Computed values

When Sc₅Mg₂Co₂ (Cmce) is calculated with r2SCAN, the formation enthalpy is -0.1 eV/atom.

When C₇H₈N₂O₈ (P1̄) is calculated with r2SCAN+rVV10, the average Bader charge of C is 1.10 e, the average Bader charge of H is 0.59 e, the average Bader charge of O is -1.24 e and the average Bader charge of N is -1.27 e.